PBE run on Hf9Cr4P [P63/mmc] finished: net magnetization = 0.00 μB per atom
LDA run on ordered Mg0.25Zn0.75O [Cc], under biaxial strain of -1% in the (001) plane finished: cell volume per atom = 11.3 A^3/atom